Computed values

In4N2PAs in I-42m, neutral P on the As site (PAs), supercell of 32 atoms | DFT-r2SCAN | average displacement of first-nearest-neighbor atoms away from the defect site: -0.056 Å | displacement d_max of the most displaced host atom: 0.056 Å
ZrTiSi4 in Amm2, neutral Si-site vacancy (VSi) (site 1 of 4), supercell of 30 atoms | DFT-PBEsol | average displacement of first-nearest-neighbor atoms away from the defect site: -0.040 Å | displacement d_max of the most displaced host atom: 0.251 Å